Computed values

## Hf4S7Se (R3m, no. 160)
HSE06 results
calculated band gap: 1.12 eV

## half-Heusler YPtBi, uniaxial strain ε = -2% along [111]
PET-MAD-S 1.6+D3(BJ) (machine-learned potential) results
energy relative to the unstrained cell: 3.144 meV/atom
uniaxial stress, positive in tension: -2.050 GPa

## θ-Al2O3, uniaxial strain ∥ [010]: +4.5%, transverse dimensions constant
PBEsol results
mean electron effective mass: 0.34 m_e

## GaAl2BN4 (Pmm2)
LDA results
volume: 9.2 Å³/atom

## Mn3Sn (P63/mmc, no. 194), FM spin arrangement
PW91 results
calculated band gap: 0.00 eV
lab value: Mn3Sn (P63/mmc): band gap 0 eV (a metal, no gap)

## Y3Sc2InN6 (Cm, no. 8)
PBE results
calculated band gap: 0.50 eV

## ZrMoS4 (P2/m)
r2SCAN+rVV10 results
density of states within about 0.2 eV of the Fermi level: 0.405 states/eV per atom
spin polarisation near the Fermi level: 42.78 %
largest spin moment on one atom: 1.094 μB

## Cu2InGaO4 (P2/m, no. 10)
LDA results
bulk modulus: 163 GPa